According to r²SCAN+SOC, AgBi3S6 (space group P-1) (-1.6% uniaxial strain along [010]) has a calculated band gap of 0.00 eV.
According to MS-B86bl, trigonal Pd₉InSb₂ (space group P3̄m1) has an atomic volume of 15.9 Å^3/atom.